Ti-doped tetragonal Hf0.5Zr0.5O2 (P42/nmc) with 6.25% of the cation sites substituted, εxx = εyy = -3% referred to the polar phase's (001) plane, this phase's own lowest-energy orientation, one SQS realization, Hf15Zr15Ti2O64
functional: PBEsol
remark: the same calculation in r2SCAN+rVV10 missed its lab check
energy relative to the polar o-phase (Pca2_1) film: 7.6 meV per formula unit

(111) surface of cubic bixbyite Y2O3, initially clean, following adsorption of 0.5 HCl nm⁻², 1.94 nm² surface cell
functional: r²SCAN+rVV10
number of severed backbonds in the slab cell: 0.0

the gas-phase dissociation Al(OAc)2⁺ → Al(OAc)⁺ + OAc
functional: ωB97M-V//ωB97X-D3(BJ)
remark: not checked against measurements
ΔE of dissociation at 0 K: 6.44 eV

H/Si(110) with one H atop every surface Si atom, recoil ejection of H from the surface, outermost H atom with 1 H-Si bond to the surface, 3.803 eV recoil along the outward surface normal, 1.25 nm² cell, 0 K, single trajectory
functional: r²SCAN molecular dynamics
atomic-sphere-projected spin magnetic moment of the hydrogen at 2.09 fs into the trajectory: 0.00 μB
atomic-sphere-projected spin magnetic moment of the hydrogen at 4.69 fs into the trajectory: 0.00 μB
atomic-sphere-projected spin magnetic moment of the hydrogen at 8.37 fs into the trajectory: 0.30 μB
atomic-sphere-projected spin magnetic moment of the hydrogen at 13.33 fs into the trajectory: 0.35 μB